First-principles data

crystal, case, functional, remark, result
a-Ga-Zn-O (cation ratio Ga:Zn = 1:5), "Zn atom (bonded to 4 O; 3.53 Å from the defect) at an O vacancy (charge 0; the missing O was bonded to 1 Ga and 2 Zn; nearest metals Ga at 1.5 Å, Zn at 1.5 Å, Zn at 1.8 Å, Ga at 3.1 Å and Zn at 3.2 Å)", HSE06 on r²SCAN geometries, such values missed their lab check; a learned potential made the glass, C_Q(⁶⁷Zn) -17.5 MHz
a-In-Zn-O (cation ratio In:Zn = 1:5), "Zn atom (bonded to 4 O at 1.98 to 2.04 Å), quenched, defect-free, sample ID 6", r²SCAN with semicore states, such values missed their lab check; a learned potential made the glass, C_Q(⁶⁷Zn) 15.8 MHz
amorphous InGaZnO_x (In/Ga/Zn molar ratio 2/1/3), "Zn atom (neighbours O at 1.91, 1.95, 2.12, 2.24 and 2.31 Å; nearest metal Zn at 2.67 Å; 3.49 Å from the defect) at an O vacancy (charge +2; the missing O was bonded to 3 In and 1 Zn; nearest metals In at 2.3 Å, In at 2.3 Å, In at 2.4 Å, Zn at 2.8 Å and Zn at 3.3 Å)", r2SCAN meta-GGA, such values missed their lab check; a learned potential made the glass, C_Q(⁶⁷Zn) -15.9 MHz; EFG tensor asymmetry 0.58
a-Ga-Zn-O (cation ratio Ga:Zn = 1:1), "Zn atom (bonded to 4 O at 1.91 to 2.11 Å) (the higher in coupling of 2 such), quenched, defect-free, sample ID 7", LAK on r²SCAN geometries, such values missed their lab check; a learned potential made the glass, C_Q(⁶⁷Zn) 38.5 MHz
amorphous InGaZnO_x (In/Ga/Zn molar ratio 1/1/4), "Zn atom (bonded to 4 O at 1.93 to 2.05 Å), quenched, defect-free, sample ID 5", LAK on r²SCAN geometries, such values missed their lab check; a learned potential made the glass, C_Q(⁶⁷Zn) 26.1 MHz
amorphous In-Zn oxide (In:Zn = 1:2), "Zn atom (bonded to 4 O; 3.60 Å from the defect) at an O vacancy with one H 2.9 Å away (charge -1; as H on metal; the missing O was bonded to 1 In and 3 Zn; the metals nearest to the vacant site are Zn at 1.5 Å, Zn at 1.6 Å, Zn at 1.9 Å, In at 2.7 Å and In at 2.9 Å)", r2SCAN meta-GGA, "such values missed their lab check; a learned potential made the glass; metals trap two of the electrons, and in HSE06 such forms are almost never as stable as charge +1", C_Q(⁶⁷Zn) 13.5 MHz; EFG tensor asymmetry 0.55
a-In-Zn-O (cation ratio In:Zn = 1:3), "Zn atom (bonded to 4 O at 1.96 to 2.01 Å), quenched, defect-free, sample ID 7", LAK on r²SCAN geometries, "such values missed their lab check; a learned potential made the glass; the sign means little, as η is near 1", C_Q(⁶⁷Zn) -17.5 MHz
a-Ga-Zn-O (cation ratio Ga:Zn = 1:2), "Zn atom (bonded to 5 O; 3.89 Å from the defect) at an O vacancy holding one H (charge +1; as H on metal; the missing O was bonded to 3 Ga; nearest metals Ga at 1.8 Å, Ga at 1.9 Å, Ga at 2.5 Å, Zn at 3.4 Å and Zn at 3.6 Å)", HSE06 on r²SCAN geometries, such values missed their lab check; a learned potential made the glass; includes a lasting rearrangement of the glass, C_Q(⁶⁷Zn) 27.5 MHz
amorphous InGaZnO_x (In/Ga/Zn molar ratio 1/3/6), "Zn atom (bonded to 4 O; 3.32 Å from the defect) at an O vacancy holding one H (charge +1; as H on metal; the missing O was bonded to 1 Ga and 2 Zn; nearest metals Zn at 1.8 Å, Ga at 1.8 Å, Ga at 2.8 Å, Zn at 2.9 Å and Zn at 3.4 Å)", HSE06 on r²SCAN geometries, such values missed their lab check; a learned potential made the glass, C_Q(⁶⁷Zn) 18.4 MHz